Cr1 N4 Nb2 W1 [Amm2] (+1% biaxial strain parallel to (001)) was studied in PBEsol, where its magnetic moment equals 0.2 μB/atom.